We ran r²SCAN on GaAg₂BSe₂S₂ [C2, No. 5] and found that its formation energy is -0.42 eV per atom.

When SnZnSc₂O₆ [R3, No. 146] (uniaxially strained by -2% along [0001]) is calculated with G0W0+BSE, the refractive index at 589 nm with excitons is 2.117.

We ran r2SCAN+rVV10 on CoRuV₆ [Pm3̄, No. 200] and found that its density of states within about 0.2 eV of the Fermi level is 0.760 states/eV per atom.

We ran LDA on NiCs₂O₂ [I4/mmm, No. 139] and found that its volume is 24.1 Å³ per atom.

We ran r²SCAN on La2Ag4ZnIn3 [Amm2] (remark: doubtful: the cell and its end members may not have kept one structure) and found that its energy of mixing from LaAg2Zn2 and LaAg2In2 in the I4/mmm structure is 1.045 meV/atom.

We ran HSE06 on Ru₄Y₂Ge₂AsP [Amm2, No. 38] and found that its bulk modulus is 160 GPa.

When AuPtCa₂N [P4/mmm, No. 123] is calculated with r2SCAN+rVV10, the density of states within about 0.2 eV of the Fermi level is 0.434 states/eV per atom.

We ran LDA on MgBaS₂ [Cmcm, No. 63] and found that its volume is 25.1 Å³ per atom.

When GePb₂Te₃ [P3̄m1, No. 164] (at 6 gigapascals) is calculated with r²SCAN, the lowest optical phonon at the zone centre (negative if imaginary) is 49.98 cm⁻¹.

When LaRu2GeP [I4mm] (+2% biaxial strain in the (001) plane, other dimensions held) is calculated with BLYP, the density of states within about 0.2 eV of the Fermi level is 0.443 states/eV per atom.

When AlKTe₂ [I4/mcm, No. 140] is calculated with HSE06, the theoretical band gap is 2.47 eV.

We ran r²SCAN on ZrHfLa₂Ge₂ [Immm, No. 71] and found that its density of states within about 0.2 eV of the Fermi level is 1.243 states/eV per atom.